According to SG4, AgYAl4 (space group Immm) has a volume of 19 Å³/atom.